Calculated properties

[r2SCAN+D3(BJ)-ATM] orthorhombic CsRbMgSn (space group Amm2), P on the Sn site (site 1 of 2), 1 out of 8 (remark: doubtful): substitution energy = -0.4 eV
[r2SCAN+rVV10] CdGeP2 chalcopyrite, Fe on the Cd site, 1 out of 8: substitution energy = 0.7 eV
[DFT (r2SCAN)] rhombohedral In2Al5P3As4 (space group R3m), S on the As site (site 3 of 4), 1 out of 12: substitution energy = 0.6 eV
[r2SCAN+SOC] orthorhombic Sr2Ag3Zn (space group Fmmm), Ga on the Zn site, 1 out of 6 (remark: doubtful: it includes the strain energy of another functional's geometry): substitution energy = -0.2 eV
[hybrid DFT (HSE06)] Ru6NiAl7 (space group R-3), In substituting for Al (next to 2 Ni and 6 Ru), 1 in 14 (remark: doubtful: it includes the strain energy of another functional's geometry): substitution energy = 2.1 eV
[r2SCAN+rVV10] monoclinic AgNCO (space group P21/m), Ru on the Ag site, 1 out of 8: substitution energy = 2.5 eV
[PET-MAD-S 1.6 (machine-learned potential)] rhombohedral GaB4P5 (space group R3m), Sn on the Ga site, 1 out of 4: substitution energy = 2.0 eV
[DFT (PBEsol)] HfNb2P (space group Cmcm), Zr substituting for Hf, 1 in 6: substitution energy = -0.1 eV
[vdW-DF2] tetragonal Ag2Bi2O2SSe (space group P4mm), Sn on the Bi site (site 2 of 2), 1 out of 8 (remark: doubtful: it includes the strain energy of another functional's geometry): substitution energy = 0.3 eV
[DFT (r2SCAN)] D022 TiAl3, Au on the Al site (site 1 of 2), 1 out of 27: substitution energy = 0.8 eV
[DFT (PBEsol)] orthorhombic Sr2MgRh4As3 (space group C222), Sn on the As site (4-fold site), 1 out of 9: substitution energy = 0.0 eV
[PET-OMat-S (machine-learned potential)] triclinic In5AlAs4Sb2 (space group P1), Sn on the Sb site (next to 1 Al and 3 In), 1 out of 4: substitution energy = 0.7 eV
[r2SCAN+SOC] L12 TiIr3 (space group Pm-3m), vanadium on the Ir site, 1 out of 24 (remark: doubtful: it includes the strain energy of another functional's geometry): substitution energy = 0.4 eV
[rVV10] Mo2V2S5Te3 (space group P3m1), I substituting for Te (site 1 of 3), 1 in 9: substitution energy = 0.1 eV
[DFT (r2SCAN)] hexagonal diamond Si (space group P63/mmc), substitutional Cu dopant, 1 out of 72 (remark: doubtful): substitution energy = 1.9 eV
[hybrid DFT (HSE06)] cubic Nb3Ni (space group Pm-3n), Fe on the Ni site, 1 out of 8: substitution energy = 1.4 eV
[r2SCAN+D4] Cd5ZnS5Te (space group P3m1), Ga substituting for Cd (site 1 of 5), 1 in 20: substitution energy = 1.1 eV
[DFT (r2SCAN)] cubic Y2V2O7 (space group Fd-3m), Ta on the vanadium site, 1 out of 8: substitution energy = -2.2 eV
[DFT (r2SCAN)] trigonal Y3IrRhPtZn3 (space group P3), Ag on the Rh site, 1 out of 6: substitution energy = 1.2 eV
[r2SCAN+D3(BJ)] HfZr2Se3Te3 (space group P3m1), Bi substituting for Te (site 3 of 3), 1 in 12: substitution energy = 1.7 eV
[WC] rhombohedral ScRu2RhGa4 (space group R-3m), Ge on the Ga site (next to 6 Ga, 3 Rh, 4 Ru and 1 Sc), 1 out of 16 (remark: doubtful: it includes the strain energy of another functional's geometry): substitution energy = 0.3 eV
[DFT (r2SCAN)] cubic RbK2P (space group Fm-3m), As on the P site, 1 out of 8: substitution energy = -0.5 eV
[DFT (r2SCAN)] monoclinic HfTaS2Se2 (space group Cm), Bi on the Se site (next to 3 Ta), 1 out of 12 (remark: doubtful: it includes the strain energy of another functional's geometry): substitution energy = 2.2 eV
[r2SCAN+SOC] HfRhNiZn (space group I-4m2), Zr substituting for Hf, 1 in 8: substitution energy = 0.1 eV
[mBEEF] Cr3Si-type Mo3Al, Ru on the Mo site, 1 out of 24 (remark: doubtful: it includes the strain energy of another functional's geometry): substitution energy = 0.0 eV
[DFT (PBEsol)] Ca3RhZn3 (space group P-1), Sr substituting for Ca (8-fold site), 1 in 12: substitution energy = 0.2 eV
[DFT (PBEsol)] Sc2ZnAl3 (space group P63/mmc), Cu substituting for Zn, 1 in 6: substitution energy = -0.1 eV
[LAK] SrAg5 (space group F-43m), Na substituting for Sr, 1 in 4 (remark: doubtful: it includes the strain energy of another functional's geometry): substitution energy = 0.7 eV
[DFT (r2SCAN)] orthorhombic ordered GaP0.875As0.125 (space group Fmm2), In on the Ga site (site 4 of 4), 1 out of 24: substitution energy = 0.4 eV
[rev-vdW-DF2] cubic SiC2N4 (space group Pn-3m), Au on the Si site, 1 out of 8 (remark: doubtful: it includes the strain energy of another functional's geometry): substitution energy = 10.0 eV
[PET-OMAD-S (machine-learned potential)] orthorhombic SnW2MoS8 (space group Pmm2), Ta on the W site (site 1 of 2), 1 out of 4 (remark: doubtful: it includes the strain energy of another functional's geometry): substitution energy = -1.1 eV
[DFT (LDA)] orthorhombic NaCN4H3O (space group Pmma), P on the C site, 1 out of 4 (remark: doubtful: it includes the strain energy of another functional's geometry): substitution energy = 1.8 eV